DFT results

crystal & symmetry & system & functional & density of states within about 0.2 eV of the Fermi level [states/eV per atom] & mean Fermi velocity [10⁵ m/s] & energy relative to the unstrained cell [meV/atom] & mean in-plane stress, positive in tension [GPa] \\
\hline
ZrNbN2 & P-6m2 & +1% biaxial strain in the (0001) plane & PBEsol & 0.416 & 4.189 & 4.258 & 6.009 \\